{"formula": "a-ZrO₂ on a-Al₂O₃", "case": "O atom (bonded to 4 Zr at 2.11 to 2.36 Å; 2.2 Å from the defect's centre; 5.9 Å into the amorphous ZrO2 from the interface) at an O vacancy (charge +1; spin moment 1 μB; 5.6 Å into the amorphous ZrO2 from the interface) in a stack", "xc": "HSE06 hybrid DFT", "remark": "one small model of the interface; includes a wider rearrangement of the stack", "O IAO charge (ground state) [e]": -0.81}
{"formula": "a-HfO₂ on a-SiO₂", "case": "added O atom (bonded to 1 O at 1.45 Å and 3 Hf at 2.19 to 2.42 Å; 3.4 Å into the amorphous HfO2 from the interface) at interstitial O (charge 0; 3.4 Å into the amorphous HfO2 from the interface) in a stack", "xc": "HSE06 hybrid DFT", "remark": "one small model of the interface", "O IAO charge (ground state) [e]": -0.40}